Computed values

r²SCAN+rVV10 gives trigonal I4N2Zr3 [P3m1, No. 156] a density of 6.17 g cm⁻³, an energy above the lowest-energy combination of other phases of 54 meV/atom, an atomization energy per atom of 5.15 eV/atom and an electronic density of states at the Fermi level N(EF) of 0.12 per eV per atom.
DFT (r2SCAN) predicts that BiSnTe [P-3m1] has a volume of 32.9 Å³ per atom.
DFT (r2SCAN) gives Ruddlesden-Popper Ba2O4Pb [I4/mmm, No. 139] a density of 7.29 g cm⁻³, an energy above the lowest-energy combination of other phases of -23 meV/atom and an atomization energy per atom of 4.82 eV/atom. Experiment gives Ba2O4Pb (I4/mmm) a density of 7.34 g/cm³ (tetragonal).
r²SCAN+rVV10 with independent particles and HSE06's gap, where absorption reaches 1 per μm predicts that orthorhombic AuKTe [Pmma, No. 51] (gap: HSE06, wavelength: 589, thickness: 500) (remark: by direct transitions alone, 1.07 eV above the indirect gap) has an absorption onset (α = 1 μm⁻¹) of 3.19 eV.
DFT (r2SCAN) gives hexagonal KNa2RbTe4 [P-6m2, No. 187] a formation enthalpy of -0.91 eV/atom.
r²SCAN+rVV10 gives orthorhombic CaO6SrTi2 [Cmcm, No. 63] a density of 4.62 g cm⁻³, an energy above the lowest-energy combination of other phases of 15 meV/atom and an atomization energy per atom of 6.61 eV/atom.
PBEsol, from the Fermi surface gives tetragonal AuN2Th2 [I4/mmm, No. 139] a directionally averaged Drude plasma energy of 3.37 eV.
DFT (r2SCAN) predicts that tetragonal GeNbZr [I4/mmm, No. 139] has an electrical resistivity at 300 K of 18.0 μΩ·cm.
DFT (r2SCAN) predicts that LiMg4BiSb2 [R-3m] has a net magnetization of 0.00 Bohr magnetons per atom.
evGW0 predicts that KYSe2 [R-3m] has a theoretical electronic band gap of 3.76 eV.
DFT (r2SCAN) gives trigonal C16Cs4Mg [P-3m1, No. 164] a density of 2.52 g cm⁻³, an energy above the lowest-energy combination of other phases of 39 meV/atom and an electronic density of states at the Fermi level N(EF) of 0.33 per eV per atom.
scattering in proportion to the density of states in PBEsol with spin-orbit coupling gives trigonal Bi2Cd2LiRb [P-3m1, No. 164] (temperature: 300) a Seebeck coefficient S at 300 K and zero doping for a scattering rate proportional to the density of states of -127 uV/K.